Simulation summary

Cl–Si(100)(2×1) with one Si–Cl bond per dimer atom, surface Si atom (bonded to 3 Si, and to N of the adsorbate; 1.8 Å below the adsorbate-free surface's top heavy atom; one of 2 alike) beside reacted Sn(NMe2)4 (split into C4H12Cl2N2Sn (with Cl2 from the slab, with no bond to the surface) and 2 × C2H6N (on Si)), coverage 0.85 × 10¹⁴ cm⁻² by r2SCAN ΔSCF on r2SCAN+rVV10 geometries (remark: its lab check passed, but had no case like this; other products may be lower) → silicon 2p3/2 ionisation energy referred to the adsorbate-free surface's vacuum level after calibration against a single measured line 105.45 eV, Si 2p3/2 relative binding energy (substrate line set to zero) 0.52 eV, initial-state contribution to the substrate-referenced silicon 2p3/2 binding-energy shift 0.25 eV, Si 2p3/2 final-state shift vs. the substrate line 0.27 eV
amorphous SiO2 surface with OH at an areal density of 4.1 nm⁻², Si atom (in C7H9O2Si; bonded to 2 O and C, and to O of the surface) of the adsorbed product of the step O-SiPh(OMe)2* + H2O → O-SiPh(OH)(OMe)* + MeOH (earlier: SiPh(OMe)3 binds at O-H and loses OMe as MeOH), coverage 0.69 × 10¹⁴ cm⁻² by PBEsol ΔSCF on r2SCAN+rVV10 geometries (remark: its lab check passed, but had no case like this; one small patch, and a learned potential made the glass; the surface is metastable, as it has a lower form; the product may have lower forms) → silicon 2p3/2 ionisation energy referred to the adsorbate-free surface's vacuum level after calibration against a single measured line 107.84 eV, Si 2p3/2 relative binding energy (substrate line set to zero) -0.75 eV